crystal; theory; remark; segregation energy from the same defect in bulk NiSi (negative if bound) [eV]
diffusion of the Ni self-interstitial along the (011) twin boundary in MnP-type NiSi; PBEsol; not checked against measurements; -0.16